hybrid DFT (HSE06) gives In2Ga2P3As [Pm] a calculated widest gap near the Fermi level of 1.257 eV and a calculated gap between filled and empty levels of 1.257 eV.
hybrid DFT (HSE06) gives Sb-site Si (SiSb) in Rb2SnSb2 [C2/c] (site fraction 1/12) a calculated widest gap near the Fermi level of 0.990 eV, a calculated gap between filled and empty levels of 0.990 eV, a net spin moment of the cell of 1 μB and a largest spin moment on one atom of 0.367 μB.
r2SCAN+D4 predicts that neutral antisite In on the Ga sublattice (InGa) in In2Ga2S3Se3 [C2] (30 atoms per supercell) has a calculated widest gap near the Fermi level of 0.265 eV and a calculated gap between filled and empty levels of 0.265 eV.
DD-RSH-CAM gives a neutral vacant Sb site (VSb) in Ba2Mg2Sb2O [P6_3/mmc] (42 atoms per supercell) (remark: doubtful) a calculated widest gap near the Fermi level of 0.870 eV, a net spin moment of the cell of 0.500 μB and a largest spin moment on one atom of 0.011 μB.
In experiments on undoped BaTiO3 (tetragonal, P4mm), the band gap is 3.2 eV (approximate). hybrid DFT (HSE06) gives Ti-site Ag (AgTi) (site 1 of 2) in 6H-barium titanate (site fraction 1/6) (remark: doubtful: the cell's symmetry or starting geometry may have kept it from a lower structure) a calculated widest gap near the Fermi level of 1.837 eV and a calculated gap between filled and empty levels of 0.686 eV.
When undoped SiO2 (phase not stated) is measured, the band gap is 9.0 eV (300 K). hybrid DFT (HSE06) gives Si-site Ga (GaSi) (site 2 of 2) in SiO2 (silica) [Cc] (site fraction 1/16) a calculated widest gap near the Fermi level of 6.533 eV, a calculated gap between filled and empty levels of 0.364 eV, a net spin moment of the cell of 1 μB and a largest spin moment on one atom of 0.259 μB.
As measured, GeSe (Pnma) has a band gap of 1.1 eV (orthorhombic distorted rocksalt). rVV10 gives alpha-GeSe [Pnma] a calculated widest gap near the Fermi level of 0.847 eV and a calculated gap between filled and empty levels of 0.847 eV.
hybrid DFT (HSE06) gives a neutral vacant Al site (VAl) (site 3 of 5) in ordered Ga0.375Al0.625As [Pm] (32 atoms per supercell) (remark: doubtful: the moment doesn't fit the electron count, so bands are partly filled on this k-mesh) a calculated widest gap near the Fermi level of 1.244 eV, a calculated gap between filled and empty levels of 0.000 eV, a net spin moment of the cell of 1.5 μB and a largest spin moment on one atom of 0.301 μB.
hybrid DFT (HSE06) predicts that a nanosheet of Hf3Zr2S4Se6 has a calculated widest gap near the Fermi level of 1.423 eV and a calculated gap between filled and empty levels of 1.423 eV.
hybrid DFT (HSE06) gives Ge substituting for In (next to 3 As and 1 Sb) in In2Al8As5Sb5 [P1] (1 in 4) (remark: doubtful: the k-mesh, or the interpolation on it, may be too coarse) a calculated widest gap near the Fermi level of 0.616 eV.
DFT (PBEsol) gives Sn substituting for Co in Ca3ScCoO6 [R-3c] (1 in 4) a calculated widest gap near the Fermi level of 1.107 eV and a calculated gap between filled and empty levels of 0.000 eV.
PBE0 predicts that K3NbSe2Te2 [Fmm2] has a calculated widest gap near the Fermi level of 2.625 eV and a calculated gap between filled and empty levels of 2.625 eV.